Calculated properties

Q: What does DFT-r2SCAN give for V on Al's site in RuAl (Pm-3m) (remark: not checked against measurements)?
A: The formation energy relative to the most stable V site in the extreme Ru-rich limit, where a native defect has zero formation energy is 0.00 eV, the formation energy relative to the most stable V site in the extreme Al-rich limit, where a native defect has zero formation energy is 0.00 eV and the formation energy relative to the most stable V site, at the midpoint of the chemical potential range is 0.00 eV.

Task: estimate the DFT-PBEsol result for vanadium substituting for Co in cubic CoSi2 (Fm-3m, #225) (remark: not checked against measurements).
Answer: formation energy relative to the most stable V site in the extreme Co-rich limit, where a native defect has zero formation energy 2.78 eV, formation energy relative to the most stable V site in the extreme Si-rich limit, where a native defect has zero formation energy 1.92 eV and formation energy relative to the most stable V site, at the midpoint of the chemical potential range 2.35 eV

Q: What does DFT-r2SCAN give for vanadium substituting for Si in orthorhombic TiSi2 (Fddd, #70) (a < b < c) (remark: not checked against measurements)?
A: The formation energy relative to the most stable V site in the extreme Ti-rich limit, where a native defect has zero formation energy is 0.07 eV, the formation energy relative to the most stable V site in the extreme Si-rich limit, where a native defect has zero formation energy is 5.56 eV and the formation energy relative to the most stable V site, at the midpoint of the chemical potential range is 2.82 eV.

Q: What does RPBE give for vanadium substituting for Co in cubic CoSi (P213, #198) (remark: not checked against measurements; it's magnetic in only some functionals)?
A: The formation energy relative to the most stable V site in the extreme Co-rich limit, where a native defect has zero formation energy is 2.36 eV, the formation energy relative to the most stable V site in the extreme Si-rich limit, where a native defect has zero formation energy is 0.00 eV and the formation energy relative to the most stable V site, at the midpoint of the chemical potential range is 0.63 eV.